Ge1 Zr3 [Cmcm] was studied in DFT-PBEsol, where its formation energy equals -0.54 eV per atom. Within DFT-r2SCAN, Cl1 Hg2 P3 [C2/c] is found to have an electronic permittivity of 10.01. Within DFT-r2SCAN, Co2 O6 U1 [P3̄1m] is found to have an electronic permittivity by r2SCAN of 10.10. Ga2 Mg1 Pt1 [Fm3̄m] was studied in r2SCAN, from the optical spectrum, where its plasma energy of the free electrons equals 5.83 eV. PrSn3 [Pm-3m] was studied in DFT-PBEsol (remark: 4f moments left out), where its magnetic moment equals 0.00 μB per atom. Within DFT-r2SCAN, CsLiHfZrS5 [Cm] is found to have an electronic permittivity of 4.94. Within DFT-r2SCAN, La2Cu [C2/m] is found to have a density of 6.32 g/cm³ and a cohesive energy of 4.00 eV/atom. Within DFT-r2SCAN, SnS (tin monosulfide) [P2₁/m] is found to have a hole mass in the heaviest direction of 1.39 mₑ, a holes' distance to the next band at their edge of 0.96 eV, an electrons' least distance to the next band, among the states near their edge of 0.16 eV, a holes' least distance to the next band, among the states near their edge of 0.41 eV, a hole mass in the lightest direction within the layers in r2SCAN of 0.10 mₑ and a ratio of the heaviest to the lightest hole mass within the layers in r2SCAN of 13.5. Measurements on SnS (orthorhombic, Pnma) find a hole mass of 0.95 m_e (density-of-states). Within DFT-r2SCAN, SbOBr [Pcca] is found to have a density of 5.12 g/cm³, an energy above competing phases of 36 meV/atom and a cohesive energy of 3.32 eV/atom. Within r2SCAN+D4, Br3 Cl3 Sc2 [R3] is found to have a magnetic moment of 0.00 μB per atom. Ca(IO₃)₂ (calcium iodate) [P2₁] was studied in at 0 K, r2SCAN (remark: relaxed again to a b axis 12% shorter than its try's), where its largest clamped Pockels coefficient r equals 7.77 pm/V, its largest clamped n³r equals 43.2 pm/V and its largest clamped n³r over the permittivity along the field equals 6.92 pm/V. ScTaO₄ (scandium tantalate) [I4₁md] was studied in DFT-PBEsol, where its volume equals 11.8 Å³ per atom. Within DFT-r2SCAN, Rb2Na3Mg2Sb6 [P4mm] is found to have a volume of 30.7 Å³ per atom. Cs1 N2 Nb1 [I4̄2d] was studied in DFT-r2SCAN, where its volume equals 21.2 Å³ per atom. In3 Sr2 Tl3 [P6̄m2] was studied in DFT-r2SCAN, where its volume equals 29.5 Å³ per atom. RbAc2CuSeS3 [Cmcm] was studied in DFT-r2SCAN, where its formation energy equals -1.90 eV per atom. Na2Mg(PO4)F [Pbcn] was studied in DFT-HSE06, where its theoretical band gap equals 6.78 eV. C2 Cl2 Hf4 N1 [P3̄m1] was studied in r2SCAN+rVV10, for the best-conducting or the mean polarisation, where its energy of the lowest plasmon for the best-conducting or the mean polarisation equals 2.21 eV. Mg2RuH6 [Fm-3m] was studied in the Bethe-Salpeter equation (on r2SCAN's bands), where its binding energy of the lowest singlet exciton by the Bethe-Salpeter equation equals 0.629 eV. Cs1 S2 Tm1 [P6₃/mmc] (temperature: 300) was studied in Boltzmann equation in r2SCAN, where its mean lattice thermal conductivity at 300 K by the Boltzmann equation in r2SCAN equals 3.90 W/(m K), its lattice thermal conductivity in r2SCAN at 300 K in the worst direction equals 2.52 W/(m K), its ratio of the lattice thermal conductivity in r2SCAN at 300 K in the best direction to that in the worst equals 1.8, its mean width of the phonons, as a share of their frequency, in r2SCAN at 300 K equals 1.8 % and its share of the lattice thermal conductivity that is tunnelling between modes at 300 K by the Boltzmann equation in r2SCAN equals 2 %. Within DFT-r2SCAN, MgCuAl [P-62m] is found to have a density of 4.08 g/cm³, a cohesive energy of 3.20 eV/atom and a states at Fermi level of 0.277 per eV per atom. Bi1 Li3 Pt2 [P4̄m2] was studied in DFT-PBE, where its magnetic moment equals 0.00 μB per atom. Cu1 Hf2 Sb3 [P4̄m2] was studied in phonons alone in r2SCAN, at 300 K, where its mean free path of electrons at 300 K equals 4.7 nm. Within r2SCAN+D4, La2GeI2 [R-3m] is found to have a density of 5.26 g/cm³ and an energy above competing phases of -20 meV/atom.